According to DFT-PBEsol, MgS3 (Pmm2) (remark: doubtful) has a density of states within about 0.2 eV of the Fermi energy of 0.132 states/eV per atom. At the revPBE level, Pt2Ge (P63/mmc) shows a density of states within about 0.2 eV of the Fermi energy of 0.526 states/eV per atom. At the WC level, a free-standing 2D crystal of Fe2S2Se (remark: not the ground state) shows a density of states within about 0.2 eV of the Fermi energy of 1.143 states/eV per atom, a spin polarization near E_F of -1.47 % and a largest local spin magnetic moment μ_spin of 0.705 μ_B. According to DFT-r2SCAN, CuSnF6 (R-3) has a density of states within about 0.2 eV of the Fermi energy of 0.498 states/eV per atom, a spin polarization near E_F of -100 % and a largest local spin magnetic moment μ_spin of 0.815 μ_B. According to DFT-PBEsol, TaZr2P3 (I4/mmm) has a density of states within about 0.2 eV of the Fermi energy of 0.519 states/eV per atom, a VRH shear modulus G of 85.52 GPa, a Hill-averaged Young's modulus of 218.1 GPa, a single-crystal elastic constant C11 of 272.6 GPa, a single-crystal elastic constant C12 of 172.8 GPa and a single-crystal elastic constant C13 of 39.04 GPa. At the DFT-PBEsol level, MgTi2P2Cl2 (Cm) shows a density of states within about 0.2 eV of the Fermi energy of 0.729 states/eV per atom. According to DFT (LDA), Ti4InAlN2 (P-6m2) (+1.2% equibiaxial strain in (11-20)) has a density of states within about 0.2 eV of the Fermi energy of 0.493 states/eV per atom. According to DFT-PBEsol, RhAl3 (P4/mmm) has a density of states within about 0.2 eV of the Fermi energy of 0.387 states/eV per atom. At the DFT-PBEsol level, ordered W0.5Mo0.5N (P-3m1) (+2% equibiaxial strain in (10-10), other strain components zero) shows a density of states within about 0.2 eV of the Fermi energy of 0.466 states/eV per atom, an average Fermi velocity of 7.059 10⁵ m/s and an average in-plane normal stress (+ tensile, − compressive) of 17.72 GPa. At the SCAN level, VW3 (Cmmm) shows a density of states within about 0.2 eV of the Fermi energy of 0.448 states/eV per atom and an average Fermi velocity of 6.347 10⁵ m/s. At the DFT-r2SCAN level, AuCuSnBi (P3m1) shows a density of states within about 0.2 eV of the Fermi energy of 0.425 states/eV per atom and an average Fermi velocity of 8.424 10⁵ m/s. At the optB88-vdW level, TaNb2Si6 (C222) shows a density of states within about 0.2 eV of the Fermi energy of 0.379 states/eV per atom. According to AM05, TiMoN2 (P63/mmc) (-2% equibiaxial strain in (0001)) has a density of states within about 0.2 eV of the Fermi energy of 0.566 states/eV per atom. At the DFT-r2SCAN level, ZnY (Pm-3m) (on the lattice of MgY) shows a density of states within about 0.2 eV of the Fermi energy of 0.878 states/eV per atom and an average Fermi velocity of 4.425 10⁵ m/s. At the DFT-PBEsol level, delta-WN (P-6m2) shows a density of states within about 0.2 eV of the Fermi energy of 0.494 states/eV per atom and an average Fermi velocity of 7.261 10⁵ m/s. According to DFT-PBEsol, TiTaSi2 (P4/mmm) has a density of states within about 0.2 eV of the Fermi energy of 0.594 states/eV per atom, an average Fermi velocity of 4.055 10⁵ m/s, a VRH shear modulus G of 49.62 GPa, a Hill-averaged Young's modulus of 133.8 GPa, a single-crystal elastic constant C11 of 215.9 GPa and a single-crystal elastic constant C12 of 179.7 GPa. At the DFT-PBE level, ordered Ta0.5Nb0.5N (P-3m1) (-2.4% equibiaxial strain in (0001)) shows a density of states within about 0.2 eV of the Fermi energy of 0.184 states/eV per atom, a strain energy per atom of 30.63 meV atom⁻¹ and an average in-plane normal stress (+ tensile, − compressive) of -19.67 GPa. At the DFT-PBE level, EuNi2As2 (I4/mmm) (-1.6% biaxial strain in the (001) plane) (remark: doubtful) shows a density of states within about 0.2 eV of the Fermi energy of 0.930 states/eV per atom and a spin polarization near E_F of 40.94 %. According to vdW-DF-cx, NiAs-type molybdenum mononitride (P63/mmc) (+2.25% equibiaxial strain in (10-10)) has a density of states within about 0.2 eV of the Fermi energy of 0.526 states/eV per atom and an average Fermi velocity of 6.392 10⁵ m/s. At the DFT-PBE level, a sheet of MoReS4 (-1.6% biaxial strain in its plane) shows a density of states within about 0.2 eV of the Fermi energy of 0.494 states/eV per atom, a strain energy per atom of 4.943 meV atom⁻¹ and an average in-plane stress σ_2D (+ tensile, − compressive) of -1.873 N/m. According to DFT-PBEsol, IrPtSi2 (Pmn21) (+1.5% shear strain between [010] and [100]) has a density of states within about 0.2 eV of the Fermi energy of 0.130 states/eV per atom, a strain energy per atom of 0.886 meV atom⁻¹ and a shear stress of 1.308 GPa. According to DFT-PBE, Ti6InAlC2 (P4/mmm) has a density of states within about 0.2 eV of the Fermi energy of 0.648 states/eV per atom. At the LAK level, ZrTaSi2 (P21/m) shows a density of states within about 0.2 eV of the Fermi energy of 0.394 states/eV per atom. At the DFT-PBE level, PdNiGe2 (Pmn21) (-1.6% equibiaxial strain in (010)) shows a density of states within about 0.2 eV of the Fermi energy of 0.286 states/eV per atom, a strain energy per atom of 3.435 meV atom⁻¹ and an average in-plane normal stress (+ tensile, − compressive) of -2.065 GPa.